Crystal; Space group; Functional; Mean on-site force constant Φii of Sc [N/m]; Mean on-site force constant Φii of W [N/m]; Mean on-site force constant Φii of N [N/m]
ScWN3; R3c; DFT (r2SCAN); 173; 509; 257